compound, space group, method, result
hexagonal AlB₆Ti₂, "P6/mmm, hexagonal", r2SCAN, shear modulus 191 GPa; Young's modulus (Y) 451 GPa; transverse contraction ratio 0.18; ρ_calc 4.07 g/cm³; hydrostatic bulk modulus 230 GPa; universal anisotropic index 1.1
tetragonal B₂MnV₂, "P4/mbm, tetragonal", r2SCAN, "unscreened free-electron (Drude) plasma energy 3.84 eV; minimum principal-axis bare plasma energy ħω_p,min 3.75 eV; position of the lowest plasmon resonance 12.90 eV; solar absorptance at zero transmittance 40 %; daylight transmittance of a 10 nm film 17 %; spectral extent of optical hyperbolicity 0.00 eV"